## CoAu6Al [P4/mmm]
PET-OMat-S (machine-learned potential) results
remark: not the ground state
ΔH_f: -0.01 eV/atom

## C12H12Cl4N2Ni [P-1]
r2SCAN+rVV10 results
remark: doubtful: it includes the strain energy of another functional's geometry
ΔH_f: -0.24 eV/atom

## MgGaAlS3Se [Cc]
SCAN results
remark: doubtful: it includes the strain energy of another functional's geometry
ΔH_f: -1.14 eV/atom

## SrCuSb [P4/nmm]
SevenNet-0 (machine-learned potential) results
ΔH_f: -0.62 eV/atom

## Cr2Te2BrI [Pmm2], spins ferromagnetic
r2SCAN+rVV10 results
ΔH_f: -0.73 eV/atom

## Zr2FeSi3 [P6_3/mmc]
DFT-PBEsol results
ΔH_f: -0.78 eV/atom

## AgAuTl2Te8 [P-1]
DFT-r2SCAN results
remark: doubtful: it includes the strain energy of another functional's geometry
ΔH_f: -0.02 eV/atom

## MgGeS2 [P4/mmm]
DFT-PBEsol results
ΔH_f: -0.87 eV/atom

## Sn3S5Te [P3m1]
r2SCAN+rVV10 results
ΔH_f: -0.46 eV/atom

## SnPt2S3Se3 [P3m1]
SevenNet-l3i5 (machine-learned potential) results
remark: doubtful: it includes the strain energy of another functional's geometry
ΔH_f: -0.33 eV/atom

## Mn3CdO4 [Pmmm]
r2SCAN+rVV10 results
remark: not the ground state; doubtful: it includes the strain energy of another functional's geometry
ΔH_f: -1.76 eV/atom

## Ru2CoNiAl4 [P4/mmm]
MACE-MPA-0 (machine-learned potential) results
ΔH_f: -0.66 eV/atom